Computed values

When Er2CoGe6 (Amm2, orthorhombic) is calculated with r²SCAN+rVV10, the shear modulus is 60 GPa and the Young's modulus E is 149 GPa. We ran r2SCAN meta-GGA on PmMg2Ir (Cmcm, orthorhombic) and found that its shear modulus is 33 GPa and its Young's modulus E is 87 GPa. When Dy5BS4 (I4/m, tetragonal) is calculated with r2SCAN meta-GGA, the shear modulus is 66 GPa and the Young's modulus E is 161 GPa. When ordered W0.8Mo0.2 (I4/m, tetragonal) is calculated with r2SCAN meta-GGA, the shear modulus is 153 GPa and the Young's modulus E is 395 GPa. We ran r²SCAN+rVV10 on InNbO3 (R-3, rhombohedral) and found that its shear modulus is 22 GPa and its Young's modulus E is 55 GPa. We ran r2SCAN meta-GGA on CoIr2 (Immm, orthorhombic) and found that its shear modulus is 169 GPa and its Young's modulus E is 428 GPa. We ran r²SCAN+rVV10 on Tl6CdBr8 (Fm-3m, cubic) and found that its shear modulus is 7 GPa and its Young's modulus E is 19 GPa. When stannite-type Cu2ZnSnS4 is calculated with r²SCAN+rVV10, the shear modulus is 31 GPa and the Young's modulus E is 83 GPa.